First-principles data

Task: estimate the r2SCAN meta-GGA result for HfLu₃N₄ (#166).
Answer: shear modulus G 167 GPa and Young's modulus 396 GPa

Task: estimate the r2SCAN meta-GGA result for BiGe₁₅Ni₁₆ (#6).
Answer: shear modulus G 55 GPa and Young's modulus 147 GPa

Q: What does r2SCAN meta-GGA give for Al₅BeGe₂Ir₈K₂ (#139)?
A: The shear modulus G is 33 GPa and the Young's modulus is 76 GPa.

Task: estimate the r2SCAN+rVV10 result for NbPt₂ (#71).
Answer: shear modulus G 120 GPa and Young's modulus 314 GPa